Simulation summary

With r2SCAN meta-GGA, we obtain for BeO (F$\bar{4}$3m, cubic) (temperature: 300) a lattice thermal conductivity along the most conductive direction at 300 K (BTE, r2SCAN) of 458.44 W m⁻¹ K⁻¹, an average LTC at 300 K excluding isotope scattering, from r2SCAN Boltzmann transport calculations of 468.39 W m⁻¹ K⁻¹, a fractional four-phonon contribution to the inverse lifetime of heat-carrying phonons at 300 K from Boltzmann transport theory at the r2SCAN level of 5 %, a phonon mean free path at 50% cumulative lattice thermal conductivity at 300 K (BTE, r2SCAN) of 113.8 nm, a phononic thermal conductivity κ$_{ph}$ parallel to the crystallographic a axis at 300 K from the BTE at the r2SCAN level of 458.44 W m⁻¹ K⁻¹ and a lattice thermal conductivity along the b axis at 300 K (BTE, r2SCAN) of 458.44 W m⁻¹ K⁻¹. Experiment gives BeO (bromellite, P63mc) a thermal conductivity of 370 W/(m K) (in the basal plane). Calculations on spinel MgRh2O4 (Fd-3m) (temperature: 300) with r2SCAN meta-GGA yield a lattice thermal conductivity along the most conductive direction at 300 K (BTE, r2SCAN) of 55.94 W m⁻¹ K⁻¹, a minimum over directions of the lattice thermal conductivity κ$_l$ at 300 K from r2SCAN Boltzmann transport of 55.94 W m⁻¹ K⁻¹, a ratio of κ$_L$ in the most conductive direction to that in the least conductive at 300 K (Boltzmann transport, r²SCAN) of 1.00, an average LTC at 300 K excluding isotope scattering, from r2SCAN Boltzmann transport calculations of 56.23 W m⁻¹ K⁻¹, a mean relative phonon linewidth at 300 K (BTE, r2SCAN) of 0.5 % and a fraction of the phonon thermal conductivity carried by interband tunneling at 300 K (r2SCAN BTE) of 1 %.